Computed values

We ran r2SCANh on SnCd8Ge7P16 (I-4, #82) and found that its density is 4.63 g/cm³ and its energy above competing phases is 4 meV/atom.
When Sc2ZnS4 (Fd-3m, #227) is calculated with r2SCAN, the density is 3.26 g/cm³, the energy above competing phases is 3 meV/atom and the cohesive energy is 4.90 eV/atom.
We ran r2SCAN on PdErAs (P6_3/mmc, #194) and found that its density is 9.91 g/cm³, its energy above competing phases is 41 meV/atom and its states at Fermi level is 0.22 per eV per atom.
When In4La3Ge (I4/mcm, #140) is calculated with r2SCAN+rVV10, the density is 6.98 g/cm³, the energy above competing phases is 12 meV/atom, the cohesive energy is 4.16 eV/atom and the states at Fermi level is 0.70 per eV per atom.
When La3GaC (Pm-3m) is calculated with r2SCAN, the density is 5.93 g/cm³, the energy above competing phases is 64 meV/atom, the cohesive energy is 4.80 eV/atom and the states at Fermi level is 0.62 per eV per atom.
We ran r2SCAN on Mg40Sr8Ge16B (Fmmm, #69) (spin polarization neglected) and found that its density is 3.13 g/cm³, its cohesive energy is 2.62 eV/atom and its states at Fermi level is 0.27 per eV per atom.
We ran r2SCAN on AlAu3 (Pm-3m, #221) and found that its density is 15.28 g/cm³, its energy above competing phases is 90 meV/atom, its cohesive energy is 3.60 eV/atom and its states at Fermi level is 0.29 per eV per atom.
When Pt17La8Sb14 (I4cm, #108) is calculated with r2SCAN, the density is 11.67 g/cm³, the energy above competing phases is 7 meV/atom, the cohesive energy is 5.20 eV/atom and the states at Fermi level is 0.35 per eV per atom.
We ran r2SCAN+rVV10 on MnP-type VAs (spin polarization neglected) and found that its density is 6.96 g/cm³, its cohesive energy is 4.59 eV/atom and its states at Fermi level is 0.406 per eV per atom. In experiments on VAs (Pnma), the density is 6.28 g/cm³.
When BiK3Se3 (P2_13, #198) is calculated with r2SCAN+rVV10, the density is 4.12 g/cm³, the energy above competing phases is -43 meV/atom and the cohesive energy is 3.04 eV/atom.
We ran r2SCAN on Hg4MgTe5 (I-4m2, #119) and found that its density is 6.94 g/cm³, its energy above competing phases is 6 meV/atom and its cohesive energy is 1.85 eV/atom.
We ran r2SCAN+rVV10 on In3HgSr (I4mm, #107) and found that its density is 7.69 g/cm³, its energy above competing phases is -18 meV/atom, its cohesive energy is 2.56 eV/atom and its states at Fermi level is 0.22 per eV per atom.